DFT results

compound & functional & remark & log10 of the forward rate constant in s⁻¹ (200 °C) & log10 of the forward rate constant in s⁻¹ (300 °C) & log10 of the forward rate constant in s⁻¹ (400 °C) & log10 of the backward rate constant in s⁻¹ (300 °C, per site at unit coverages) \\
\hline
CH$_2$NH$_2$* → CH$_2$* + NH$_2$* on Mo(321) & harmonic transition-state theory on rev-vdW-DF2 & this method missed its lab check on barriers & 6.2 & 7.4 & 8.3 & -3.9 \\